{"compound": "CuHgBe2InTe5", "space_group": "P21", "method": "HSE06", "net magnetic moment [μB per atom]": 0.00}
{"compound": "Mg2CdAs2 (201)", "space_group": "Pmma", "method": "r²SCAN", "ionization potential [eV]": 4.02}
{"compound": "Ba3BiO5", "space_group": "C2/m", "method": "r²SCAN", "density [g/cm³]": 6.56, "energy above competing phases [meV/atom]": 20, "cohesive energy [eV/atom]": 4.84}
{"compound": "SrMgB2O5", "space_group": "C2/c", "method": "r²SCAN", "volume [Å³ per atom]": 10.8}
{"compound": "Ta5MoTe4", "space_group": "Cmmm", "method": "LDA", "density [g/cm³]": 11.87, "energy above competing phases [meV/atom]": 67, "states at Fermi level [per eV per atom]": 0.48}
{"compound": "WRe3ON7H4", "space_group": "Pm", "method": "HSE06", "computed band gap [eV]": 0.85}
{"compound": "NaTiO(OH)3", "space_group": "R-3", "system": "(10-11) surface", "method": "r²SCAN", "ionization potential [eV]": 6.45}
{"compound": "Ag3Al2C (10-12)", "space_group": "P63/mmc", "method": "r²SCAN", "work function [eV]": 4.08}
{"compound": "Ba2SnSe3F2", "space_group": "Pnma", "method": "r2SCAN+rVV10", "formation energy [eV per atom]": -2.43}
{"compound": "TlBi7Sc8(BO3)16", "space_group": "R-3", "method": "r2SCANh", "volume [Å³ per atom]": 11.2}
{"compound": "MgFeSi2Te2", "space_group": "C2/m", "method": "r²SCAN", "formation energy [eV per atom]": -0.20}
{"compound": "Bi10Ge4O23", "space_group": "P1", "method": "r²SCAN", "shear modulus [GPa]": 36, "Young's modulus [GPa]": 90}
{"compound": "Ti24Sb24O", "space_group": "R3", "system": "no spin", "method": "r²SCAN", "volume [Å³ per atom]": 21.6}
{"compound": "Zr3GeO8 (001)", "space_group": "Fmm2", "method": "r²SCAN", "surface energy [J/m²]": 1.03}
{"compound": "Ti3Mo2Au3C4", "space_group": "P63/mmc", "method": "r²SCAN", "formation energy [eV per atom]": -0.51}
{"compound": "Ta7AlC8", "space_group": "Fm-3m", "method": "r²SCAN", "density [g/cm³]": 13.20, "energy above competing phases [meV/atom]": 47, "cohesive energy [eV/atom]": 8.06, "states at Fermi level [per eV per atom]": 0.26}